Calculations on gaseous Mo(CH3N(CH3)NH)Br3 with ωB97M-V//ωB97X-D3(BJ) (remark: the singlet is spin-contaminated, so the true gap may be twice this) yield an energy of the singlet relative to the triplet of 32.9 kJ/mol.
With PW6B95-D3(BJ)//ωB97X-D3(BJ), we obtain for gaseous Mo(NH2NH)CpCl2 an energy of the singlet relative to the triplet of 16.1 kJ/mol.